CuNa2P in Cmcm, C dopant on a P site, 1 out of 8 / PBEsol (remark: doubtful: the moment doesn't fit the electron count, so bands are partly filled on this k-mesh) / net spin magnetic moment per cell 0.889 Bohr magnetons / maximum site-projected spin moment 0.170 Bohr magnetons
Ga3PAs2 in Imm2, (010) surface, 12.0 Å film / LDA / IP 5.2 eV
Ca2BaF6 in P-3m1 / SevenNet-l3i5 (machine-learned potential) / elastic stiffness constant C44 36.13 GPa
Au2Mn (001) surface in I4/mmm, d_slab = 17.4 Å / r²SCAN / near-Fermi-level density of states (DOS, window half-width ≈ 0.2 eV) 0.337 states/eV per atom / spin polarization around the Fermi energy -24.96 % / maximum site-projected spin moment 4.201 Bohr magnetons
HfSSe in R3m, atomically thin sheet, 1-layer / SevenNet-l3i5+D3(BJ) (machine-learned potential) / formation enthalpy -1.3 eV atom⁻¹
Li7AgAuN3 in R3m / revPBE+D3 / conduction-band effective mass 0.22 mₑ
ordered Mg0.5Zn0.5Cl2 in P2/m, neutral Mg-on-Zn antisite defect, vs. pure elements, 24 atoms/cell / PBE+D3 (remark: doubtful: it includes the strain energy of another functional's geometry) / defect formation energy -2.5 eV
Sn3ZrS3Se5 in Pm, neutral S vacancy (next to 1 Sn and 2 Zr), 24-atom host supercell / PBE+D3(BJ) / average outward displacement of the defect's nearest neighbors -0.164 Å / maximum host-atom displacement 1.361 Å
PtCu in C2/m, (100) surface, 10.6 Å film / LDA / work function 4.9 eV
hexagonal GeSb2Te4 (10-11) surface in R-3m, d_slab = 3.7 Å / PET-MAD-S 1.6 (machine-learned potential) / surface formation energy 0.3 J/m2
TiZr2N3 in Immm / PBE / cell volume per atom 11 Å³ per atom
ordered ZnTe0.5S0.5 in P-4m2 / r²SCAN / ω_max(Γ) of the simulation cell 269.1 cm^-1 / mixing energy relative to ZnTe and ZnS in the F-43m structure 67.64 meV/atom